crystal  symmetry  system  functional  result
(010) WCs2O2F4 surface  C2/m  9.2 Å film  r2SCAN meta-GGA  ionisation energy 6.01 eV
Al4Mn4WCr3Mo4  P-43m  -  DFT (PBEsol)  highest Gamma-point phonon wavenumber of the calculated cell 374.8 cm^-1; Poisson's ratio (Hill) 0.310; isotropic aggregate VP 6.456 km s⁻¹; transverse wave speed cT in a polycrystalline solid 3.385 km s⁻¹; θD^el 477.9 K